DFT-r2SCAN run on Ba2VO4 [I4/mmm], +3% biaxial strain in the (100) plane finished: net magnetization = 0.14 μ_B/atom